Formula  System  Theory  Longest C–O bond in the adsorbed species [Å]  Longest Ru–C bond in the adsorbed species [Å]
Ru(acac)(CO)2 adsorbed on Ru(10-11)  acac: acetylacetonate  rev-vdW-DF2  1.38  2.27